DFT results

Within PET-OMat-S (machine-learned potential), a nitrogen-on-carbon substitution (site 4 of 8) in C8 Mo1 Si3 Ta4 (P3m1) (site fraction 1/24) is found to have an energy of substitution of -1.4 eV.
A chlorine-on-sulfur substitution (next to 3 Ti) in Mo1 S2 Se2 Ti1 (P3m1) (site fraction 1/8) was studied in r2SCAN+D3(BJ), where its unit-cell parameter a equals 3.309 angstrom, its c lattice constant equals 12.56 angstrom, its average distance from the impurity site to the 3 nearest atoms equals 2.515 angstrom and its volumetric strain based on volume per atom equals 0.193 %.
Within MACE-MPA-0 (machine-learned potential), LaYbO3 (lanthanum ytterbium oxide) (Pnma) is found to have a formation energy per atom of -3.0 eV per atom.
Within PBEsol, B substituting for C in V4C2PS (P-6m2) (1 in 8) is found to have a mean density of states in a window of roughly ±0.4 eV centred on E_F of 0.571 states/eV per atom.
Within MS0, Cl6 Cu2 Mo1 (R3) (remark: doubtful: it includes the strain energy of another functional's geometry) is found to have a formation energy per atom of -0.7 eV per atom.
The (100) surface of Hf5C4N (C2/m) (9.4 Å film) was studied in r2SCAN+D3(BJ), where its theoretical E_gap equals 0.0 eV.
Within mBEEF, B substituting for C in HfZrCN (I-4m2) (1 in 8) is found to have a mean density of states in a window of roughly ±0.4 eV centred on E_F of 0.233 states/eV per atom.
A neutral gallium-on-antimony antisite defect (site 2 of 2) in Ga3 P1 Sb2 (R3) (24-atom supercell, elemental reference states) was studied in PBEsol, where its E_f equals 1.1 eV.
Br10 Rb1 S2 Ta2 Tl3 (Pmm2) was studied in TPSS (remark: doubtful: it includes the strain energy of another functional's geometry), where its E_mix (ref. Tl2TaSBr5 and Rb2TaSBr5, both I4mm) equals 1.351 meV/atom.
Within optB88-vdW, the (110) surface plane of ordered Ta0.5Nb0.5Mo (P4/mmm) (4.5 Å thick film) is found to have a mean density of states in a window of roughly ±0.2 eV centred on E_F of 1.416 states/eV per atom.
Y6Sb5Se (C2/m) was studied in optB88-vdW, where its mean density of states in a window of roughly ±0.4 eV centred on E_F equals 0.241 states/eV per atom.
A neutral selenium-site vacancy (site 4 of 5) in Cd5 Se5 Te1 Zn1 (Pmm2) (24-atom supercell, elemental reference states) was studied in PBEsol, where its E_f equals 2.6 eV.
A neutral Rh-on-Co antisite in RhCo3Sb12 (R-3) (32-atom cell, from the pure elements) was studied in r²SCAN, where its E_f equals -1.1 eV.
Within LDA, Ca1 Mg3 O8 (R-3) (remark: doubtful: it includes the strain energy of another functional's geometry) is found to have an E_mix (ref. MgO2 and CaO2, both Pa-3) of 9.829 meV/atom.
The (010) surface of B5P2AsSb2 (Imm2) (3.4 Å film) was studied in HSE06, where its theoretical E_g (direct) equals 1.581 eV.
The (100) surface plane of Ga1 N4 P1 Zn2 (I-4) (8.9 Å thick film) was studied in vdW-DF2 (remark: doubtful: it includes the strain energy of another functional's geometry), where its E_surf equals 2.6 J/m^2.
Within MVS, a neutral titanium-site vacancy in Ge1 O4 Ti1 (Pmc21) (24-atom supercell) is found to have a net spin magnetisation per cell of 2.004 μB and a highest spin moment of any atom of 0.666 μB.
As3 Be2 N1 Si2 (C2) was studied in GW (G0W0@r2SCAN), where its E_onset (α = 10 μm⁻¹) equals 2.912 eV, its reflectance at 589 nm equals 29.36 %, its index of refraction at 589 nm equals 3.365, its absorption index k at 589 nm equals 0.036, its index of refraction at 193 nm equals 2.432 and its absorption index k at 193 nm equals 2.766.
The (11-20) surface of BaLaPd2Sb2 (P-3m1) (6.8 Å film) was studied in WC (remark: doubtful: it includes the strain energy of another functional's geometry), where its E_surf equals 1.0 J/m^2.
The (001) surface plane of Al1 Fe1 Ge1 (P4/nmm) (10.9 Å thick film) was studied in r2SCAN+rVV10, where its theoretical E_gap equals 0.0 eV.
The (010) surface plane of Mg2 O3 Sr1 (Immm) (6.2 Å thick film) was studied in rigid-ion Morse (force field), where its E_surf equals 0.9 J/m^2.
Within PBEsol+DMFT, Cr2Hf2C3 (C2/m) is found to have a max. long-lived d moment (PM state) of 0.310 μB, a max. instantaneous d moment of 1.891 μB and a mass enhancement m*/m of 1.266.
AgInSe2 (silver indium selenide) (R-3m) was studied in optB88-vdW, where its mean density of states in a window of roughly ±0.4 eV centred on E_F equals 0.361 states/eV per atom.
Within r2SCAN+SOC, a neutral hydrogen interstitial in Ga1 Hf3 N1 (Cmcm) (30-atom supercell) is found to have a mean density of states in a window of roughly ±0.4 eV centred on E_F of 0.451 states/eV per atom.